{"compound": "CuPt-ordered Ga₀.₅Al₀.₅As", "method": "HSE", "calculated least direct gap [eV]": 1.72}
{"compound": "CoPSe", "space_group": "Pbca", "method": "strained cells' stresses (r²SCAN+rVV10)", "longitudinal modulus, as AMSET was given it [GPa]": 299}
{"compound": "Be₄CdTe₅", "space_group": "I-4m2", "method": "r²SCAN", "calculated Kane energy of the transition across the least direct gap [eV]": 0.07}
{"compound": "Sn₈Ni₇", "space_group": "P2/m", "method": "r²SCAN", "formation energy [eV per atom]": -0.18}
{"compound": "SnAl₂Cl₈", "space_group": "C2/c", "method": "HSE", "calculated least direct gap [eV]": 5.04}
{"compound": "CsSbO3", "space_group": "R-3", "method": "r²SCAN+rVV10", "formation energy [eV per atom]": -1.76}
{"compound": "MnSrPF", "space_group": "P4/nmm", "system": "wavelength: 179", "method": "HSE06 with independent particles, at long wavelengths", "long-wave refractive index by independent particles on HSE06's bands": 2.47, "long-wave birefringence by independent particles on HSE06's bands": 0.272}
{"compound": "Sc4As2O9", "space_group": "P1", "method": "r²SCANh", "electronic permittivity": 3.74, "lowest optical vibration at Γ [cm⁻¹]": 63, "highest vibration at Γ, with the longitudinal shift [cm⁻¹]": 794}
{"compound": "Y₅CSe₄", "space_group": "I4/m", "system": "(310) surface", "method": "r²SCAN+rVV10", "surface energy [J/m²]": 0.84}
{"compound": "RhMn₂", "space_group": "Cmcm", "method": "r²SCAN+DMFT at 600 K with a fixed double counting, paramagnetic, from the conductivity under 0.5 eV", "plasma energy of the conductivity under 0.5 eV by DMFT [eV]": 4.38}
{"compound": "TiPdF₆", "space_group": "R-3", "method": "r²SCAN", "volume [Å³ per atom]": 13.5}
{"compound": "GaTi₃O", "space_group": "Cmcm", "method": "r²SCAN", "magnetic moment [μB per atom]": 0.00}
{"compound": "CdGeTeO₆", "space_group": "P312", "method": "DD-RSH-CAM with spin-orbit coupling", "calculated excess of the least direct gap over the band gap by DD-RSH-CAM [eV]": 0.48}
{"compound": "Co₃Y", "space_group": "R-3m", "method": "r²SCAN", "magnetic moment [μB per atom]": 1.01, "expt.": "saturation moment per atom 0.38 μB (crystalline, average Co moment)"}
{"compound": "SmAgIn2", "space_group": "P4/mbm", "method": "r²SCAN", "volume [Å³ per atom]": 24.0}
{"compound": "Ti4NbGe3", "space_group": "P-31m", "method": "r²SCAN", "magnetic moment [μB per atom]": 0.00}